## (101) As2 Fe2 Sr1 surface in I4/mmm, 11.1 Å film
r²SCAN results
remark: doubtful
density of states within about 0.2 eV of the Fermi energy: 0.858 states/eV per atom

## PtPdGe2 in Pmn21
LDA results
density of states within about 0.2 eV of the Fermi energy: 0.256 states/eV per atom